Computed values

| Compound | Symmetry | Functional | Average net Bader charge per Y atom [e] | Average net Bader charge per Ir atom [e] | Average net Bader charge per Zn atom [e] |
|---|---|---|---|---|---|
| Y₃IrZn₃ | C2/m, No. 12 | r2SCAN | 1.58 | -1.94 | -0.94 |